Q: What does r2SCAN give for a two-dimensional (2D) nanosheet of InSiTeS₂ (remark: doubtful: the cell and its end members may not have kept one structure)?
A: The ΔE_mix vs. isostructural 2D InSiTe₃ and 2D InSiS₃ is 11.94 meV/atom.